Simulation summary

| compound | case | functional | remark | isotropic hyperfine coupling constant of ¹⁷⁷Hf [MHz] | dipolar ¹⁷⁷Hf hyperfine coupling constant T (A∥ = a$_{iso}$ + 2T) [MHz] |
|---|---|---|---|---|---|
| baddeleyite-type HfO$_2$ | Ba-on-Hf substitution, charge -1, spin 1/2, about C1 symmetry, nucleus: Hf with 7 O at 2.04 to 2.21 Å, 2.16 Å from the atom with the most spin | HSE06 | this charge is never the stable one; the isotropic part lacks core polarization | -9.51 | -0.51 |